DFT results

trisilylamine adsorbed on Si(100)-(2×1), with one NH2 and one H on each dimer, and every NH2 on the same side of the row, coverage 0.85 per nm², intact | HSE06-D3//r2SCAN+rVV10 (remark: not checked against measurements) | ΔE_ads (negative means binding): -0.71 eV
SiMe3Cl adsorbed on α-cristobalite SiO2(101) with 2.4 OSiMe3 and 2.4 OH per nm², undissociated, 0.61 molecules/nm² | CCSD(T)-corrected RPA+rSE//r2SCAN+rVV10 (remark: not checked against measurements; one of several forms of this termination) | ΔE_ads (negative means binding): -0.38 eV
pyrrole adsorbed on amorphous Si3N4 with 4.3 NH2 and 4.3 NH per nm², coverage 0.86 per nm², intact | ωB97M-V//r2SCAN+rVV10 (remark: not checked against measurements; one small patch, and a learned potential made the glass; the surface is metastable, as it has a lower form) | ΔE_ads (negative means binding): -0.78 eV
adsorbed SiI4 on clean anatase-TiO2(101), undissociated, 0.86 molecules/nm² | HSE06-D3//r2SCAN+rVV10 (remark: not checked against measurements; at best metastable, as a reacted form is lower in r2SCAN+rVV10) | ΔE_ads (negative means binding): -1.66 eV
PF3 on N-precovered Mo(110) (4.6 N/nm²), slab cell with a surface area of 1.75 nm² | RPBE//rev-vdW-DF2 (remark: the same calculation in rev-vdW-DF2 missed its lab check on clean surfaces; the search may have missed a lower arrangement of the layer) | binding energy to the surface (negative if bound): -1.04 eV
benzotriazole adsorbed on hydroxylated monoclinic HfO2(-111), with 2.3 terminal OH and 2.3 bridging OH per nm², undissociated, 0.76 molecules/nm² | r2SCAN+rVV10 (remark: not checked against measurements) | ΔE_ads (negative means binding): -1.73 eV
H2 adsorbed on Ru(10-15) | r2SCAN+rVV10//rev-vdW-DF2 (remark: the same calculation in rev-vdW-DF2 missed its lab check) | binding energy to the surface (negative if bound): -0.76 eV
CH4 on an a-Al2O3 surface with an OH density of 7.2 nm⁻², undissociated, 0.90 molecules/nm² | HSE06-D3//r2SCAN+rVV10 (remark: not checked against measurements; one small patch, and a learned potential made the glass; the surface is metastable, as it has a lower form) | ΔE_ads (negative means binding): -0.24 eV